Au2S in Pn-3m, +1.6% uniaxial strain along [111], other dimensions held
functional: TASK
calculated smallest direct gap: 3.008 eV

monoclinic CoC2N2S2 in C2/m
functional: PBE0
remark: doubtful: the run may have ended in a false, metastable or unconverged electronic or spin state
net moment: 0.14 μB/atom

tetragonal HfAg5 in P4/mmm
functional: DFT-LDA
density of states within about 0.2 eV of the Fermi level: 0.521 states/eV per atom

MgPbPAs in I212121
functional: RS-DDH
calculated band gap: 0.56 eV

chalcostibite copper antimony disulfide in Pnma, uniaxially strained by +3.6% along [100]
functional: r²SCAN
calculated smallest direct gap: 0.977 eV
experiment: unstrained CuSbS2 (Pnma): smallest direct gap 1.6 eV (300 K, optical absorption)

TiSiO4 in P2/c
functional: PET-OMAD-S (machine-learned potential)
volume: 8.9 Å³/atom

monoclinic In5PAs2Sb2 in C2/m
functional: r²SCAN+SOC
density of states within about 0.2 eV of the Fermi level: 0.454 states/eV per atom

tetragonal AgCu4 in I4/m
functional: AM05
volume: 12.4 Å³/atom

orthorhombic Sr2Bi2O7 in Imma, under biaxial strain of +1% in the (010) plane, other dimensions fixed
functional: HSE
calculated band gap: 1.72 eV

orthorhombic SO3 (sulfur trioxide) in Pnna
functional: PET-OMAD-S+D3(BJ) (machine-learned potential)
mean lattice thermal conductivity at 300 K: 17.52 W/(m K)
mean lattice thermal conductivity at 300 K with a single isotope of each element: 17.56 W/(m K)

Ti4N3 in R-3m
functional: HSE
energy of formation: -1.68 eV/atom

monoclinic HfZr2TiO8 in Pm, ε_biax = +1% in the (001) plane
functional: GW (G0W0@PBE)
calculated band gap: 5.52 eV